Simulation summary

When the band of the Ge-H stretch of GeH bonded to Ge and two Si (one mode per cell) at the reacting site before the step CH3* + H* → CH4(g) (at two bonded surface atoms (Ge-CH3 and Ge-H)) on otherwise H-covered Si(110) (1.3 nm² cell) is calculated with DFT (PBEsol) (remark: not checked against measurements), the surface-normal component of the infrared intensity per cell is 13 km/mol. When the band of the C-C stretch of CH bonded to two C and Hf (mixed with the bend of CH bonded to two C and Hf; C-C stretch of CH3 bonded to C; the highest in wavenumber of 3 such; one mode per cell) at the reacting site after the step N-H* + Hf(MeCp)2Me(OMe) → N-Hf(MeCp)2(OMe)* + CH4 on β-phase Si3N4 (0001) surface with areal densities of 6.0 NH2/nm² and 6.0 NH/nm² (A_cell = 1.5 nm²) is calculated with rev-vdW-DF2 (remark: not checked against measurements; the product may have lower forms), the surface-normal component of the infrared intensity per cell is 3.4 km/mol.